mBEEF run on Pd2PtAl2 (C2) (remark: doubtful: it includes the strain energy of another functional's geometry) finished: ΔHf = -0.82 eV/atom
rSCAN run on MgAg2SnS4 (P-42m) (remark: doubtful: it includes the strain energy of another functional's geometry) finished: ΔHf = -0.67 eV/atom
BEEF-vdW run on Ru3Co5 (Pmm2) (remark: doubtful: it includes the strain energy of another functional's geometry) finished: ΔHf = 0.15 eV/atom
SevenNet-0+D3(BJ) (machine-learned potential) run on In5Ga2P5As2 (Imm2) finished: ΔHf = -0.21 eV/atom
hybrid DFT (HSE06) run on Hf2CoNiSi2Ge2 (P1), 50% unlike-species pairs, P1 ordering (remark: doubtful: it includes the strain energy of another functional's geometry) finished: ΔHf = -0.45 eV/atom
r2SCAN+D3(BJ) run on C8O4Se2 (Pnnm) finished: ΔHf = -0.05 eV/atom
DFT (r2SCAN) run on TiWO4 (C2/m) finished: ΔHf = -2.54 eV/atom
WC run on COTe (R3m) (remark: doubtful: it includes the strain energy of another functional's geometry) finished: ΔHf = -0.03 eV/atom
SCAN run on Pb4S3Te (Cmmm) (remark: doubtful: it includes the strain energy of another functional's geometry) finished: ΔHf = -0.54 eV/atom
DFT (r2SCAN) run on CuAl (Cmcm) finished: ΔHf = -0.18 eV/atom [lab value: CuAl (C2/m): formation enthalpy = -9.8 kcal/mol (298 K)]
rev-vdW-DF2 run on Sr2CoO2Cl2 (I4/mmm) finished: ΔHf = -2.29 eV/atom
DFT (r2SCAN) run on MnNi14Sn (P4/mmm) finished: ΔHf = -0.05 eV/atom
DFT-PBEsol run on Sr2In2O2S3 (C2/m) finished: ΔHf = -1.66 eV/atom
PET-OMat-S (machine-learned potential) run on CaCuBi (F-43m) finished: ΔHf = -0.46 eV/atom
DFT-PBEsol run on KAgO2 (Cmcm) finished: ΔHf = -0.76 eV/atom
MACE-MPA-0 (machine-learned potential) run on Co2PtNi8 (C2/m) finished: ΔHf = -0.03 eV/atom
DFT (LDA) run on Ta2Te9 (C2/c) (remark: doubtful: it includes the strain energy of another functional's geometry) finished: ΔHf = -0.10 eV/atom
DFT-PBEsol run on TiV2CrN4 (Cmmm) (remark: doubtful) finished: ΔHf = -1.15 eV/atom
r2SCAN-L run on Ga6AsBi5 (C222) (remark: doubtful: it includes the strain energy of another functional's geometry) finished: ΔHf = -0.05 eV/atom
DFT (r2SCAN) run on Pb3Te2Br2 (C2/m) finished: ΔHf = -0.78 eV/atom
PET-OMat-S (machine-learned potential) run on Nb2TaVSn4Sb4 (I4mm) finished: ΔHf = -0.02 eV/atom
LAK run on Pb2W2S3Se5 (P3m1) (remark: doubtful: it includes the strain energy of another functional's geometry) finished: ΔHf = -0.02 eV/atom
r2SCAN+rVV10 run on Ta2Mo5 (C2/m) finished: ΔHf = -0.15 eV/atom
DFT (r2SCAN) run on Ir5CuAl4 (P4/mmm) finished: ΔHf = -0.85 eV/atom